Compound  Symmetry  Method  Result
BiCl6CsFe  C2, #5  r2SCAN+U+rVV10  nearest-neighbour Fe–Cl distance 2.49 Å; nearest-neighbour Bi–Cl distance 2.70 Å; nearest-neighbour Cs–Cl distance 3.43 Å
Rb2Sm2US6  C2/m  r2SCAN+rVV10  nearest-neighbour U–S distance 2.71 Å; nearest-neighbour Sm–S distance 2.80 Å; nearest-neighbour Rb–S distance 3.34 Å
Hf4N2Ni  Cmcm, #63  r2SCAN  nearest-neighbour Hf–N distance 2.24 Å; nearest-neighbour Hf–Ni distance 2.55 Å
S5Th2  Pbcn, #60  r2SCAN  shortest S–S distance 2.14 Å; nearest-neighbour Th–S distance 2.88 Å
Pt3Rh2  I4/mmm, #139  r2SCAN  nearest-neighbour Rh–Pt distance 2.73 Å
Ir2O9PdSr4  P1, #1  r2SCAN  nearest-neighbour Ir–O distance 1.93 Å; nearest-neighbour Pd–O distance 2.03 Å; nearest-neighbour Sr–O distance 2.41 Å
La5In2Te2  Cmce  r2SCAN+rVV10  shortest In–In distance 2.96 Å; nearest-neighbour La–Te distance 3.30 Å
MgPt2SrZn  I-4m2, #119  r2SCAN  nearest-neighbour Mg–Pt distance 2.63 Å; nearest-neighbour Pt–Zn distance 2.63 Å; nearest-neighbour Sr–Pt distance 3.25 Å
ScGa2MoO6  C2/c  r2SCAN+U  nearest-neighbour Ga–O distance 1.82 Å; nearest-neighbour Sc–O distance 2.02 Å; nearest-neighbour Mo–O distance 2.12 Å
C22H40N4  P-1  r2SCAN+rVV10  nearest-neighbour H–N distance 1.01 Å; nearest-neighbour C–H distance 1.08 Å; nearest-neighbour C–N distance 1.30 Å
Na2Cu(SO4)2·6H2O  P21/c  r2SCAN  nearest-neighbour H–O distance 0.97 Å; nearest-neighbour S–O distance 1.47 Å; nearest-neighbour Cu–O distance 1.94 Å; nearest-neighbour Na–O distance 2.36 Å
CsF8NbTl2  P2/m, #10  r2SCAN  nearest-neighbour Nb–F distance 1.89 Å; nearest-neighbour Tl–F distance 2.44 Å; nearest-neighbour Cs–F distance 3.00 Å